Simulation summary

Mn5Ge (manganese germanide) (No. 2) by r2SCAN => bulk modulus B0 69 GPa
KMgAs (potassium magnesium arsenide) (No. 129) by diffusion Monte Carlo on cohesion (with LDA's fixed nodes) => atomisation energy per atom calculated with diffusion QMC 2.61 eV atom⁻¹
As1 Te5 Zr4 (No. 12) by r²SCAN+rVV10 => computed band gap 0.00 eV
tetragonal spinel CoMn2O4 by the RPA on the spins' coupling (on r²SCAN+U's orbitals) => E_AFM − EFM (RPA) -60 meV per magnetic atom
Mg1 O9 Sb2 Sr3 (No. 164) by r2SCAN => shear modulus 96 GPa, Young's modulus 236 GPa
Ga3SiCN3 (Pmn21) by HSE06 => computed band gap 3.47 eV
As1 Be1 P1 Si1 (No. 9) by the RPA on formation and cohesion (on r²SCAN's orbitals) => RPA cohesive energy 3.85 eV atom⁻¹
Sc2Fe intermetallic (No. 139), compare: elements by RPBE => RPBE equilibrium volume 19.45 A^3/atom, energy of formation E_f at the RPBE level -0.108 eV atom⁻¹, RPBE max. site moment 0.00 μB